Simulation summary

- Ge–Ge bond scission by HF₂⁻ in water for the germanium model cluster Ge(GeH₃)₂(OH)–GeH₃, adduct-free direct pathway, 1 M etchant, 3 added explicit waters: ωB97M-V/SMD//B3LYP-D4 (remark: this method missed its lab check; ωB97M-V's barriers for Ge and SiGe are far above those from measured etch rates) gas-phase electronic part of the Gibbs energy barrier at 25 °C 18.8 kJ/mol, continuum solvation part of the Gibbs energy barrier at 25 °C 72.3 kJ/mol, zero-point part of the Gibbs energy barrier at 25 °C -9.4 kJ/mol, thermal enthalpy part of the Gibbs energy barrier at 25 °C 0.7 kJ/mol, entropic (-TΔS) part of the Gibbs energy barrier at 25 °C 53.0 kJ/mol
- aqueous oxidation of the Si-Si bond of SiH(OSiH3)(SiH3)-SiH3 (a cluster model of silicon's native oxide) by HO2⁻, 3 additional explicit water molecules, 1 M etchant, stepwise oxidation: ωB97M-V/SMD//B3LYP-D4 (remark: this method missed its lab check) gas-phase electronic part of the Gibbs energy barrier at 25 °C -97.4 kJ/mol, continuum solvation part of the Gibbs energy barrier at 25 °C 61.2 kJ/mol, zero-point part of the Gibbs energy barrier at 25 °C 9.6 kJ/mol, thermal enthalpy part of the Gibbs energy barrier at 25 °C -1.2 kJ/mol, entropic (-TΔS) part of the Gibbs energy barrier at 25 °C 55.3 kJ/mol
- Si-C bond-breaking step in wet etching of low-k SiCOH (modeled by the SiF₃-CH₃ cluster) by aqueous OH⁻, with 4 extra explicit water molecules and 1 M etchant, via an associative route: ωB97M-V/SMD//B3LYP-D4 (remark: this method missed its lab check) gas-phase electronic part of the Gibbs energy barrier at 25 °C 190.1 kJ/mol, continuum solvation part of the Gibbs energy barrier at 25 °C -36.0 kJ/mol, zero-point part of the Gibbs energy barrier at 25 °C -16.7 kJ/mol, thermal enthalpy part of the Gibbs energy barrier at 25 °C 0.1 kJ/mol, entropic (-TΔS) part of the Gibbs energy barrier at 25 °C -0.6 kJ/mol
- Ge–O bond cleavage by aqueous F⁻ in Ge(OH)₂F-OSiH₃ (a cluster model of SiGe oxide), with 3 extra explicit water molecules and 1 M etchant, via an associative route: ωB97M-V/SMD//B3LYP-D4 (remark: this method missed its lab check) gas-phase electronic part of the Gibbs energy barrier at 25 °C 94.2 kJ/mol, continuum solvation part of the Gibbs energy barrier at 25 °C -36.2 kJ/mol, zero-point part of the Gibbs energy barrier at 25 °C -9.9 kJ/mol, thermal enthalpy part of the Gibbs energy barrier at 25 °C -5.3 kJ/mol, entropic (-TΔS) part of the Gibbs energy barrier at 25 °C 12.7 kJ/mol
- aqueous-phase scission by HCl of the Ga–N linkage in the [Ga(OH)₃–NH₂]⁻ cluster representing GaN in basic solution, explicit solvation by 3 extra waters, 1 molar etchant in preassociated form, bond from metal to entering group formed first: ωB97M-V/SMD//B3LYP-D4 (remark: this method missed its lab check; the metal has fewer neighbors than in many solids, so may react far more easily than its film; the metal may hold too few waters; ωB97M-V's barriers on metals are below measured ones) gas-phase electronic part of the Gibbs energy barrier at 25 °C 30.4 kJ/mol, continuum solvation part of the Gibbs energy barrier at 25 °C 0.9 kJ/mol, zero-point part of the Gibbs energy barrier at 25 °C -3.4 kJ/mol, thermal enthalpy part of the Gibbs energy barrier at 25 °C -2.0 kJ/mol, entropic (-TΔS) part of the Gibbs energy barrier at 25 °C 4.9 kJ/mol
- Cl⁻-induced Ti–N scission under aqueous conditions in the Ti(OH)₃-NHTi(OH)₃ cluster model of an oxidized titanium nitride surface, extra explicit waters: 3, etchant: 1 M, path: new group binds to the metal first: ωB97M-V/SMD//B3LYP-D4 (remark: this method missed its lab check; a lower path may exist; the metal has fewer neighbors than in many solids, so may react far more easily than its film; the metal may hold too few waters; ωB97M-V's barriers on metals are below measured ones; forms with a further bridge, which can be much lower, were left out) gas-phase electronic part of the Gibbs energy barrier at 25 °C 153.7 kJ/mol, continuum solvation part of the Gibbs energy barrier at 25 °C -1.9 kJ/mol, zero-point part of the Gibbs energy barrier at 25 °C -31.4 kJ/mol, thermal enthalpy part of the Gibbs energy barrier at 25 °C 4.7 kJ/mol, entropic (-TΔS) part of the Gibbs energy barrier at 25 °C -9.1 kJ/mol
- Zr–N bond scission by H₃PO₄(aq) in the Zr(OH)₃-NH₂ cluster model of an oxidized Zr nitride surface, extra explicit waters: 3, etchant: 1 M, path: new group binds to the metal first: ωB97M-V/SMD//B3LYP-D4 (remark: this method missed its lab check; the metal has fewer neighbors than in many solids, so may react far more easily than its film; the metal may hold too few waters; ωB97M-V's barriers on metals are below measured ones) gas-phase electronic part of the Gibbs energy barrier at 25 °C 40.8 kJ/mol, continuum solvation part of the Gibbs energy barrier at 25 °C 6.3 kJ/mol, zero-point part of the Gibbs energy barrier at 25 °C -2.9 kJ/mol, thermal enthalpy part of the Gibbs energy barrier at 25 °C -2.1 kJ/mol, entropic (-TΔS) part of the Gibbs energy barrier at 25 °C 5.0 kJ/mol
- the aqueous cleavage of the Ge-H bond of GeH(GeH3)F-H (a cluster model of germanium) by water, 3 further explicit waters, in pure water, associative path: ωB97M-V/SMD//B3LYP-D4 (remark: this method missed its lab check; ωB97M-V's barriers for Ge and SiGe are far above those from measured etch rates) gas-phase electronic part of the Gibbs energy barrier at 25 °C 140.9 kJ/mol, continuum solvation part of the Gibbs energy barrier at 25 °C -39.8 kJ/mol, zero-point part of the Gibbs energy barrier at 25 °C -5.8 kJ/mol, thermal enthalpy part of the Gibbs energy barrier at 25 °C -2.4 kJ/mol, entropic (-TΔS) part of the Gibbs energy barrier at 25 °C 49.3 kJ/mol
- aqueous oxidation of the Ge-Ge bond of GeH3-GeH3 (a cluster model of germanium) by peracetic acid, single-step oxidation in 1 M etchant, 3 extra water molecules treated explicitly: ωB97M-V/SMD//B3LYP-D4 (remark: this method missed its lab check; B3LYP-D4 and ωB97M-V disagree, so the saddle may be misplaced; probably too high, as this functional overestimates saddles with a long O-O bond; ωB97M-V's barriers for Ge and SiGe are far above those from measured etch rates) gas-phase electronic part of the Gibbs energy barrier at 25 °C 110.9 kJ/mol, continuum solvation part of the Gibbs energy barrier at 25 °C -0.4 kJ/mol, zero-point part of the Gibbs energy barrier at 25 °C -0.3 kJ/mol, thermal enthalpy part of the Gibbs energy barrier at 25 °C 2.6 kJ/mol, entropic (-TΔS) part of the Gibbs energy barrier at 25 °C 43.5 kJ/mol
- aqueous oxidation of the Si-H bond of Si(NH2)3-H (a cluster model of hydrogen-rich nitride or polysilazane) by peracetic acid, 3 additional explicit water molecules, 1 M etchant, stepwise oxidation: ωB97M-V/SMD//B3LYP-D4 (remark: this method missed its lab check; probably overstates the barrier, as another protonated group would leave first) gas-phase electronic part of the Gibbs energy barrier at 25 °C 78.1 kJ/mol, continuum solvation part of the Gibbs energy barrier at 25 °C -13.0 kJ/mol, zero-point part of the Gibbs energy barrier at 25 °C -8.9 kJ/mol, thermal enthalpy part of the Gibbs energy barrier at 25 °C 1.0 kJ/mol, entropic (-TΔS) part of the Gibbs energy barrier at 25 °C -3.2 kJ/mol
- the aqueous cleavage of the Ta-O bond of TaO(OH)2-OTaO(OH)2 (a cluster model of Ta2O5) by water (helped by NH3), 3 further explicit waters, etchant at 1 mol/L, hydrolysis: ωB97M-V/SMD//B3LYP-D4 (remark: this method missed its lab check; rough, as its top isn't a saddle; the metal has fewer neighbors than in many solids, so may react far more easily than its film; the metal may hold too few waters; ωB97M-V's barriers on metals are below measured ones; forms with a further bridge, which can be much lower, were left out) gas-phase electronic part of the Gibbs energy barrier at 25 °C 108.4 kJ/mol, continuum solvation part of the Gibbs energy barrier at 25 °C -50.0 kJ/mol, zero-point part of the Gibbs energy barrier at 25 °C 3.9 kJ/mol, thermal enthalpy part of the Gibbs energy barrier at 25 °C -3.4 kJ/mol, entropic (-TΔS) part of the Gibbs energy barrier at 25 °C 5.6 kJ/mol
- HF₂⁻ attack on a Si(OH)₃-SnH₃ cluster representing SiGeSn with Si–Sn bond rupture in aqueous medium, with 3 extra explicit water molecules and 1 M etchant, via an associative route: ωB97M-V/SMD//B3LYP-D4 (remark: this method missed its lab check) gas-phase electronic part of the Gibbs energy barrier at 25 °C -110.8 kJ/mol, continuum solvation part of the Gibbs energy barrier at 25 °C 79.2 kJ/mol, zero-point part of the Gibbs energy barrier at 25 °C 14.0 kJ/mol, thermal enthalpy part of the Gibbs energy barrier at 25 °C -2.1 kJ/mol, entropic (-TΔS) part of the Gibbs energy barrier at 25 °C 58.4 kJ/mol
- peracetic acid oxidation of the Si–H bond of the Si model cluster Si(SiH₃)(OH)₂–H in aqueous solution, 3 additional explicit water molecules, 1 M etchant, stepwise oxidation: ωB97M-V/SMD//B3LYP-D4 (remark: this method missed its lab check) gas-phase electronic part of the Gibbs energy barrier at 25 °C 44.1 kJ/mol, continuum solvation part of the Gibbs energy barrier at 25 °C -2.9 kJ/mol, zero-point part of the Gibbs energy barrier at 25 °C 5.3 kJ/mol, thermal enthalpy part of the Gibbs energy barrier at 25 °C -2.7 kJ/mol, entropic (-TΔS) part of the Gibbs energy barrier at 25 °C 59.3 kJ/mol
- oxidative attack of peracetic acid on the Si–Sn bond of SiH₂(OH)–SnH₃ (a cluster mimicking SiGeSn) in aqueous medium, 3 additional explicit water molecules, 1 M etchant, stepwise oxidation: ωB97M-V/SMD//B3LYP-D4 (remark: this method missed its lab check) gas-phase electronic part of the Gibbs energy barrier at 25 °C 57.2 kJ/mol, continuum solvation part of the Gibbs energy barrier at 25 °C -37.5 kJ/mol, zero-point part of the Gibbs energy barrier at 25 °C -1.6 kJ/mol, thermal enthalpy part of the Gibbs energy barrier at 25 °C -2.4 kJ/mol, entropic (-TΔS) part of the Gibbs energy barrier at 25 °C 57.0 kJ/mol
- Ge–Ge bond scission by OH⁻ in water for the germanium model cluster Ge(GeH₃)₂(OH)–GeH₃, with 3 extra explicit water molecules and 1 M etchant, via an associative route: ωB97M-V/SMD//B3LYP-D4 (remark: this method missed its lab check; ωB97M-V's barriers for Ge and SiGe are far above those from measured etch rates) gas-phase electronic part of the Gibbs energy barrier at 25 °C -50.2 kJ/mol, continuum solvation part of the Gibbs energy barrier at 25 °C 80.4 kJ/mol, zero-point part of the Gibbs energy barrier at 25 °C -1.8 kJ/mol, thermal enthalpy part of the Gibbs energy barrier at 25 °C -1.7 kJ/mol, entropic (-TΔS) part of the Gibbs energy barrier at 25 °C 58.0 kJ/mol
- H₃PO₄ attack on the phosphosilicate glass (PSG) model cluster Si(OH)₃-OPO(OH)₂ in water with rupture of the Si–O bond, with 3 extra explicit water molecules and 1 M etchant, via an associative route: ωB97M-V/SMD//B3LYP-D4 (remark: this method missed its lab check) gas-phase electronic part of the Gibbs energy barrier at 25 °C -14.4 kJ/mol, continuum solvation part of the Gibbs energy barrier at 25 °C 43.8 kJ/mol, zero-point part of the Gibbs energy barrier at 25 °C -3.1 kJ/mol, thermal enthalpy part of the Gibbs energy barrier at 25 °C -0.4 kJ/mol, entropic (-TΔS) part of the Gibbs energy barrier at 25 °C 1.4 kJ/mol